DFT results

At the r²SCAN level, AuAgMg3 [Pm-3m, #221] shows a Vzz(Au) of -7.33 ×10²¹ V/m², a ηQ(Au) of 0.00, an absolute value of eQV_zz/h at the gold nucleus of 97.0 MHz and a highest NQR transition frequency for Au of 48.5 MHz. At the r²SCAN level, PtFe5 [P4/mmm, #123] shows a Vzz(Pt) of -3.05 ×10²¹ V/m² and a ηQ(Pt) of 0.00. According to r2SCAN+rVV10, HgK3Rb3Br8 [R-3m, #166] has a Vzz(Hg) of 0.86 ×10²¹ V/m², a ηQ(Hg) of 0.00, an absolute value of eQV_zz/h at the mercury nucleus of 8.00 MHz and a highest NQR transition frequency for Hg of 4.00 MHz. At the r²SCAN level, Pt2Co [I4/mmm, #139] shows a Vzz(Pt) of 7.24 ×10²¹ V/m² and a ηQ(Pt) of 0.00. At the r²SCAN level, Bi2ScIrO8 [Cmmm] shows a Vzz(Ir) of 15.8 ×10²¹ V/m², a ηQ(Ir) of 0.54, an absolute value of eQV_zz/h at the iridium nucleus of 311 MHz and a highest NQR transition frequency for Ir of 163 MHz. According to r²SCAN, PtY2Si3 [Imm2, #44] has a Vzz(Pt) of 29.5 ×10²¹ V/m² and a ηQ(Pt) of 0.14. According to r²SCAN, KAuI4O12 [C2, #5] has a Vzz(Au) of 13.8 ×10²¹ V/m², a ηQ(Au) of 0.19, an absolute value of eQV_zz/h at the gold nucleus of 183 MHz and a highest NQR transition frequency for Au of 92.1 MHz. According to r²SCAN, Ga3Au2Ag2 [C2/m, #12] has a Vzz(Au) of 6.66 ×10²¹ V/m², a ηQ(Au) of 0.04, an absolute value of eQV_zz/h at the gold nucleus of 88.0 MHz and a highest NQR transition frequency for Au of 44.0 MHz. At the r2SCAN+rVV10 level, BaAg2AuBr8 [P-1] shows a Vzz(Au) of 6.70 ×10²¹ V/m², a ηQ(Au) of 0.68, an absolute value of eQV_zz/h at the gold nucleus of 88.6 MHz and a highest NQR transition frequency for Au of 47.6 MHz. According to r²SCAN, FePdPtAu [P4mm] has a Vzz(Pt) of 3.11 ×10²¹ V/m², a ηQ(Pt) of 0.00, a Vzz(Au) of 2.15 ×10²¹ V/m², a ηQ(Au) of 0.00, an absolute value of eQV_zz/h at the gold nucleus of 28.4 MHz and a highest NQR transition frequency for Au of 14.2 MHz. According to r2SCAN+rVV10, Au2Sr6NS [P2_1/c, #14] has a Vzz(Au) of -14.3 ×10²¹ V/m², a ηQ(Au) of 0.76, an absolute value of eQV_zz/h at the gold nucleus of 190 MHz and a highest NQR transition frequency for Au of 104 MHz. According to r²SCAN, Sn6Au2PtPd [P2_1/c, #14] has a Vzz(Pt) of 11.5 ×10²¹ V/m² and a ηQ(Pt) of 0.18.